Simulation summary

We ran r2SCAN+D3(BJ) on a two-dimensional crystal of HfBiTe (180°-twisted bilayer, Te-on-Bi stacking) and found that its work function φ is 4.66 eV. When a two-dimensional crystal of NbSeTe (two stacked monolayers, same orientation, selenium over hollow sites) is calculated with rev-vdW-DF2 (remark: doubtful), the work function φ is 5.27 eV. We ran r2SCAN+rVV10 on a sheet of Mn2Ga2Se5 (two layers, parallel, Se over Ga) and found that its work function φ is 4.07 eV. We ran rVV10 on a sheet of Mn2SSe2 (two layers, turned 180°, Se over Se) and found that its work function φ is 5.40 eV.